First-principles data

intermetallic FeCo2Ni2 [#107], gold at the nickel position (next to 4 Fe and 8 Ni), 10% Au
functional: rev-vdW-DF2
density of electronic states g(E) within roughly 0.4 eV on either side of the Fermi level: 1.111 states/eV per atom
spin polarization P close to the Fermi level: -51.02 %
net μ_spin per cell: 34.04 Bohr magnetons
largest on-site spin moment: 2.589 Bohr magnetons